{"compound": "HfV3O8", "space_group": "C222", "method": "GGA-PBEsol", "net moment [μB/atom]": 0.25}
{"compound": "Fe2Co3Ni3", "space_group": "P4mm", "method": "GGA-PBEsol", "net moment [μB/atom]": 1.46}
{"compound": "Al2Cu3Co2", "space_group": "R3m", "system": "+1% biaxial strain in the (0001) plane, other dimensions held", "method": "GGA-PBEsol", "net moment [μB/atom]": 0.37}
{"compound": "CdTiH3F3", "space_group": "Pmmm", "system": "+2.4% uniaxial strain along [010]", "method": "GGA-PBEsol", "net moment [μB/atom]": 0.05}